DFT results

Crystal	Case	Method	Remark	Result
elementary step SiH(CH3)3(ad) → Si(CH3)3(ad) + H(ad) on acac-modified Ir(111) (ligand density 3.1 nm⁻²)	1.61 nm² cell, acac: acetylacetonate	optB88-vdW//rev-vdW-DF2	the same calculation in rev-vdW-DF2 missed its lab check on clean surfaces' barriers; the layer has a lower arrangement that the search missed; the barrier may be too high, as the path starts above the reactants' lowest state; the layer rearranges into a higher form than its reference, and a lower one may exist; the search may have missed a lower arrangement of the layer	barrier height from the adsorbed reactant to the transition state 1.25 eV; energy of the activated complex relative to the reactant in the gas phase 0.77 eV
the reaction AlH3(N(CH3)3)* → AlH3* + N(CH3)3* on Al/Ni-terminated NiAl(110) precovered with 0.6 iPr-amd per nm²	1.64 nm² cell, iPr-amd: N,N'-diisopropylacetamidinate	optB88-vdW//rev-vdW-DF2	the same calculation in rev-vdW-DF2 missed its lab check on clean surfaces' barriers; only an estimate, as no saddle converged	barrier height from the adsorbed reactant to the transition state 0.60 eV; energy of the activated complex relative to the reactant in the gas phase -1.24 eV
conversion of adsorbed HCOOH to adsorbed CHOH plus adsorbed oxygen on Ru(10-15) covered beforehand by 1.2 DMPD per nm²	1.69 nm² cell, dmpd: 2,4-dimethylpentadienyl	r²SCAN+rVV10//rev-vdW-DF2	the same calculation in rev-vdW-DF2 missed its lab check on clean surfaces' barriers	barrier height from the adsorbed reactant to the transition state 0.90 eV; reverse activation barrier from the separately adsorbed products 1.68 eV
decomposition of HCOOH* to HCOO* + H* over Mo(321) in the presence of coadsorbed cyclopentadienyl (Cp) at 2.4 nm⁻²	surface cell area 1.67 nm²	r²SCAN+rVV10//rev-vdW-DF2	the same calculation in rev-vdW-DF2 missed its lab check on clean surfaces' barriers; the layer has a lower arrangement that the search missed	barrier height from the adsorbed reactant to the transition state 0.27 eV; reverse activation barrier from the separately adsorbed products 1.70 eV
HCOOH* → HCOO* + H* on Rh(111) with 2.5 Me-amd per nm²	1.57 nm² cell, Me-amd: N,N'-dimethylacetamidinate	optB88-vdW//rev-vdW-DF2	the same calculation in rev-vdW-DF2 missed its lab check on clean surfaces' barriers	barrier height from the adsorbed reactant to the transition state 0.44 eV; reverse activation barrier from the separately adsorbed products 0.98 eV
reaction SiH2I2* → SiHI2* + H* on Si-terminated CoSi2(111) precovered with 2.7 Me-amd per nm²	1.49 nm² cell, Me-amd: N,N'-dimethylacetamidinate	r²SCAN+rVV10//rev-vdW-DF2	the same calculation in rev-vdW-DF2 missed its lab check on clean surfaces' barriers; the layer has a lower arrangement that the search missed; the barrier may be too low, as DFT didn't follow the whole path	barrier height from the adsorbed reactant to the transition state 0.48 eV; energy of the activated complex relative to the reactant in the gas phase -0.24 eV
the reaction acac* → CH3C(O)CHC(CH2)O* + H* on Al/Cu-terminated θ-CuAl2(101)	acac: acetylacetonate	optB88-vdW//rev-vdW-DF2	the same calculation in rev-vdW-DF2 missed its lab check	barrier height from the adsorbed reactant to the transition state 1.06 eV
CH3C(C)C(CH)CH3(ads) → CH3C(C)C(C)CH3(ads) + H(ads) on RuAl(110) with mixed Al/Ru termination	-	rev-vdW-DF2	this method missed its lab check	barrier height from the adsorbed reactant to the transition state 0.17 eV
dissociation of adsorbed SiHCl3 into adsorbed SiHCl2 and Cl on CO-precovered Ni/Si-terminated NiSi(111) (8.6 CO/nm²)	surface cell area 1.16 nm²	optB88-vdW//rev-vdW-DF2	the same calculation in rev-vdW-DF2 missed its lab check on clean surfaces' barriers; the surface itself rearranges; the barrier may be too high, as the path starts above the reactants' lowest state; the layer rearranges into a higher form than its reference, and a lower one may exist; further bonds break past the saddle	barrier height from the adsorbed reactant to the transition state 2.47 eV
CHNH2_ads → CHNH_ads + H_ads on aluminum-terminated Ni2Al3(10-11)	-	RPBE//rev-vdW-DF2	-	barrier height from the adsorbed reactant to the transition state 1.16 eV
CH3C(CH3)OH* → CH3C(CH3)O* + H* on Pt(111)	-	optB88-vdW//rev-vdW-DF2	the same calculation in rev-vdW-DF2 missed its lab check	barrier height from the adsorbed reactant to the transition state 0.79 eV